| Compound | Space group | Case | Theory | Remark | Result |
|---|---|---|---|---|---|
| loss of one H atom from adsorbed CH2OH to the Pt(111) surface, leaving CHOH* and H* | - | - | optB88-vdW//rev-vdW-DF2 | not checked against measurements | reaction energy (each species adsorbed separately) -0.14 eV |
| reaction H2* → 2 H* on Ru(0001) precovered with 2.9 tmm per nm² | - | 1.02 nm² cell, tmm: trimethylenemethane | harmonic transition-state theory on optB88-vdW//rev-vdW-DF2 | the same calculation in rev-vdW-DF2 missed its lab check on clean surfaces' barriers; an adsorbed state may be short-lived | log10 of the forward rate constant in s⁻¹ (200 °C) 12.7; log10 of the forward rate constant in s⁻¹ (300 °C) 12.7; log10 of the forward rate constant in s⁻¹ (400 °C) 12.8 |
| IrH(PF3) adsorbed on the Ir(111) surface | - | - | rev-vdW-DF2 | this method missed its lab check; some starts fell apart, so it may be short-lived | formation energy (against Ir(s), HF(g), PH3(g) and H2(g)) -2.13 eV |
| α-quartz SiO2 | - | arsenic-arsenic pair (As_{Si}–As_{Si}), charge +1, spin 1/2, about C1 symmetry, nucleus: As with 4 O at 1.68 Å, part of the defect, 3.15 Å from the atom with the most spin | HSE06 | this charge is never the stable one; the isotropic part lacks core polarization; in a test radical the isotropic part was over 25% off the all-electron value | principal ⁷⁵As hyperfine value (smallest in size) -5.01 MHz; principal ⁷⁵As hyperfine value (middle in size) -15.7 MHz; principal ⁷⁵As hyperfine value (largest in size) -20.4 MHz |
| amorphous InGaZnO4 | - | Zn atom (with a share of the trapped electrons; neighbours O at 1.89, 1.98 and 2.00 Å; nearest metal In at 2.68 Å; 2.27 Å from the defect) at an O vacancy holding one H (charge -1; as H on metal; the missing O was bonded to 1 In, 1 Ga and 2 Zn; nearest metals Ga at 2.0 Å, In at 2.1 Å, Zn at 2.3 Å, Zn at 2.4 Å and In at 3.6 Å) | r2SCAN | such values missed their lab check; a learned potential made the glass; it may ionize in a larger cell; metals trap two of the electrons, and in HSE06 such forms are almost never as stable as charge +1 | quadrupole coupling C_Q of ⁶⁷Zn -24.9 MHz; field-gradient asymmetry η 0.40 |
| gaseous TiCl4(AsH3) | - | name: (arsine)tetrachlorotitanium | binary-encounter-Bethe (BEB) theory on Hartree-Fock orbitals with an ωB97M-V threshold | not checked against measurements; Hartree-Fock's electronic state may differ from DFT's | total electron-impact ionization cross section at 12 eV 0.308 Å²; total electron-impact ionization cross section at 15 eV 2.03 Å²; total electron-impact ionization cross section at 20 eV 7.12 Å²; total electron-impact ionization cross section at 30 eV 13.6 Å²; total electron-impact ionization cross section at 50 eV 18.7 Å²; total electron-impact ionization cross section at 70 eV 19.5 Å² |
| gaseous MoF3 | - | name: molybdenum trifluoride | ωB97M-V//ωB97X-D3(BJ) | not checked against measurements | vertical ionization energy 9.95 eV; adiabatic ionization energy 9.54 eV; vertical electron affinity 1.03 eV |
| OH-terminated amorphous Al2O3 (7.2 OH nm⁻²) | - | Cl atom (bonded to Hf; accepting 3 H bonds from O) of intact adsorbed HfCp2Cl2, adsorbed at an areal density of 0.90/nm² | PBEsol ΔSCF on r2SCAN+rVV10 geometries | not checked against measurements; one small patch, and a learned potential made the glass; the surface is metastable, as it has a lower form | core-level Cl 2p3/2 binding-energy shift (relative to Cl bonded to Hf in gaseous HfCp2Cl2) -0.80 eV |
| monoclinic HfO2 | P21/c | tin-vacancy pair (Sn_{Hf}–Va_{O}), charge -1, spin 1/2, on the O site with 3 Hf at a mean 2.08 Å, about C1 symmetry, nucleus: Hf with 6 O at 2.03 to 2.24 Å, 3.0 Å from the atom with the most spin | HSE06 | - | net spin on the atom (in its Voronoi cell) 0.128 electrons; net s spin on the atom (in its PAW sphere) 0.002 electrons; net p spin on the atom (in its PAW sphere) 0.005 electrons; net d spin on the atom (in its PAW sphere) 0.079 electrons |
| cyclo[CH(SiCl3)CHCHCHCH] adsorbed on Co/Si-terminated CoSi(100) | - | - | RPBE//rev-vdW-DF2 | the same calculation in rev-vdW-DF2 missed its lab check | adsorption energy (negative if bound) -0.02 eV; formation energy (against HCl(g), SiH4(g), CH4(g) and H2(g)) 4.49 eV |
| the gas-phase dissociative ionization e⁻ + InCl3(NH3) → InCl2(NH3)⁺ + Cl + 2 e⁻ | - | - | ωB97M-V//ωB97X-D3(BJ) | not checked against measurements | thermochemical threshold energy at 0 K 11.00 eV |
| GaN (wurtzite), B content 16.7% of cation sites | - | (0001) film, 0% biaxial strain, Ga40B8N48 SQS cell, homogeneous polarization switching via the h-BN-like structure | HSE06 on r2SCAN+rVV10 geometries | not checked against measurements | switching barrier 402.0 meV per formula unit |
| rutile-structured TiO2 with Al-for-Ti and F-for-O substitutions (1 and 1, respectively, per 8-f.u. supercell) | - | (101) epilayer commensurately strained on IrO2, most stable atomic arrangement identified, sp. gr. P1, crystallographic axes of ideal rutile | LDA | not checked against measurements; for one orientation of the dopants | lattice constant a 4.591 Å; lattice constant b 4.440 Å; lattice constant c 2.921 Å; volume per formula unit 29.77 Å³; largest deviation of a cell angle from 90° 0.7 degrees |
| gas-phase reaction La(allyl)3 → La(allyl)2 + allyl | - | - | PBE0-D3(BJ) | not checked against measurements | bond dissociation enthalpy at 298 K 279.6 kJ/mol; reaction entropy at 298 K and 1 bar 182 J/(mol K) |
| the gas-phase ion-pair formation e⁻ + SnF4(NMe3) → SnF4⁻ + NMe3⁺ + e⁻ | - | - | ωB97M-V//ωB97X-D3(BJ) | not checked against measurements | thermochemical threshold energy at 0 K 6.73 eV |
| reactant complex of the gas-phase ligand exchange Al(CH3CH(CH3)O)(CH3)2 + BH3 → AlH(CH3CH(CH3)O)(CH3) + BH2CH3 | - | total electron spin 0 | ωB97X-D3(BJ) | - | entropy at 298 K and 1 bar relative to the separated reactants -174.8 J/(mol K); Al-B distance (additional bond between the two reactants) 2.32 Å; Al-B Mayer bond order (additional bond between the two reactants) 0.16; O-B distance (additional bond between the two reactants) 1.55 Å; O-B Mayer bond order (additional bond between the two reactants) 0.65; total Hirshfeld charge on the first reactant's atoms 0.20 e |
| wurtzite GaN with In on 33.3% of the cation sites | - | (0001) film at -3% biaxial strain, one quasi-random Ga32In16N48 cell | r2SCAN+rVV10 | not checked against measurements | longitudinal sound speed along c at open circuit 7.61 km/s |
| a-MoO3 surface (4.1 OH nm⁻²) representing the native oxide of molybdenum | - | butylphosphonic acid adsorbed, 1.46 nm² surface unit cell, gas-phase pressure of 10 Pa | transition-state theory on r2SCAN+rVV10 | not checked against measurements; one patch of a glass that a learned potential made | log10 of the equilibrium fractional coverage by the intact molecule, ignoring reactions (250 °C) 0.0 |
| first transition state in the aqueous cleavage of the Si-Si bond of Si(SiH3)2(OH)-SiH3 (a cluster model of silicon) by OH⁻ | - | 1 further explicit water, etchant at 1 mol/L, associative path; at this point: Si-O forms and H transfer | ωB97M-V/SMD//B3LYP-D4 | - | Si-Si Wiberg bond order (bond to the leaving group) 0.95; intrinsic atomic orbital charge on the central Si 0.58 e; intrinsic atomic orbital charge on the leaving Si 0.36 e; Si-O Wiberg bond order (forming bond) 0.11 |
| AlN(10-10), with one NH2 on each top Al and one H on each top N, after adsorbing 2.2 HF per nm² | - | removal of one surface atom as NH3(g), surface unit cell of 0.93 nm² | rev-vdW-DF2//r2SCAN+rVV10 | not checked against measurements; an upper bound | removal energy (at the easiest site found, with any ligands taken from the surface) 2.54 eV |
| beta-Si3N4 | - | tantalum interstitial defect (Ta_{i}), charge +1, spin 1, about S6 symmetry, nucleus: Si with 4 N at 1.71 to 1.77 Å, 2.82 Å from the atom with the most spin, mean of 6 alike | PBEsol on HSE06 geometries | - | net spin on the atom (in its Voronoi cell) 0.019 electrons |
| interstitial B at the Σ11 (113)[1-10] symmetric tilt grain boundary in L12 Al3Sc | - | area per solute atom of 1.11 nm² | PBEsol | not checked against measurements | segregation energy from an interstitial site in bulk Al3Sc (negative if bound) (most stable site) -1.48 eV |
| free pair of neutral oxygen and titanium atoms | - | lowest state found, positive when the dipole vector (− to +) points toward Ti | scalar-relativistic r2SCAN | - | dipole moment (0.125 Å apart) 4.65 D; dipole moment (0.15 Å apart) 4.43 D; dipole moment (0.2 Å apart) 3.92 D; dipole moment (0.25 Å apart) 3.07 D; dipole moment (0.3 Å apart) 1.63 D; dipole moment (0.35 Å apart) -0.05 D |
| free-standing (001) slab of monoclinic (P21/c) ZrO2 with 6 cation layers | - | surface peroxide formed by adding 2 O to each face of the 27 Å² cell | r2SCAN+rVV10 | not checked against measurements | surface energy (mean of both faces, relative to the crystal and free O2 at 0 K) 2.10 J/m²; energy relative to the bulk monoclinic (P21/c) phase and free O2 at 0 K 585.7 meV per cation; energy change from the bare film (per O added as a peroxide, taking up O2, negative if favorable) 0.228 eV; magnitude of the difference between its faces' vacuum levels 0.00 eV; change in ionisation energy from the bare film (from the bulk band edge, mean of both faces) 1.19 eV |